Simulation summary

| crystal | symmetry | system | functional | E_form [eV per atom] |
|---|---|---|---|---|
| Sr3CaAl2Ir2SbAsO6 | No. 7 | no spin | r2SCAN meta-GGA | -2.38 |